| crystal | space group | theory | atomic volume [Å3/atom] |
|---|---|---|---|
| calcium cadmium oxide Ca4CdO5 | #71 | MACE-MPA-0 (machine-learned potential) | 14.0 |
| In2Ga2P3As | Cm | GFN1-xTB (tight binding) | 24.4 |